amorphous InGaZnO4 (cooled at 270 K/ps), In atom (bonded to 6 O; 3.19 Å from the defect) at interstitial H (charge +1; as a hydroxyl; nearest metals In at 2.6 Å, In at 2.7 Å, In at 2.8 Å, Ga at 2.8 Å and Zn at 2.9 Å)
functional: LAK on r2SCAN geometries
remark: such values missed their lab check, which had only other elements; a learned potential made the glass; includes a lasting rearrangement of the glass
quadrupole coupling C_Q of ¹¹⁵In: 166 MHz